Calculated properties

[r2SCAN] TlAgHfSeS2 in P2_1/m, #11: energy above the convex hull = 14 meV/atom, E_coh = 4.34 eV/atom, mass per unit volume = 7.28 g/cm³, spin-orbit-corrected formation energy per atom = -1.016 eV/atom
[r2SCAN] BaPdRuO6 in P312: plasma energy ħω_p = 0.83 eV, √⟨v_F²⟩ = 1.16 ×10⁵ m/s, figure of merit ρ0λ = 88.0 ×10⁻¹⁶ Ω m², ħω_p,min = 0.59 eV, maximum Drude plasma frequency = 0.92 eV, product of bulk resistivity and mean free path (ρ0λ) along the optimal axis = 73.3 ×10⁻¹⁶ Ω m²
[r2SCAN+U+rVV10] Mn2PdO6 in C2/m, #12: net magnetic moment μ = 0.00 Bohr magnetons per atom
[r2SCAN] V2CrAs4 in C2/m: density of states at the Fermi level = 0.42 per eV per atom
[r2SCAN] CaSn2 in Cmmm, #65: electron occupation of the 5s subshell per tin atom = 1.7, EF-referenced center of mass of the occupied Sn 5s partial DOS = -6.97 eV, electron occupation of the 5p subshell per tin atom = 2.9, EF-referenced center of mass of the occupied Sn 5p partial DOS = -2.54 eV
[r2SCAN+U+rVV10] Cs2RbFeCl6 in Fm-3m, #225: average QTAIM charge of Cs = 0.89 e, average QTAIM charge of Rb = 0.84 e, average QTAIM charge of Fe = 1.71 e, average QTAIM charge of Cl = -0.72 e
[r2SCAN] Th7Rh3 in P6_3mc, #186: ρλ product along the least favorable axis = 27.3 ×10⁻¹⁶ Ω m²
[r2SCAN] K3B5O8(OH)2 in Fdd2, #43: conduction-band density-of-states effective mass = 0.59 m_e, effective density of states in the conduction band at 300 K = 1.1e+19 cm⁻³, CB1–CB2 separation = 0.98 eV, valence-band hole effective mass = 11 m_e, valence band DOS mass = 22 m_e, Nv at 300 K = 2.6e+21 cm⁻³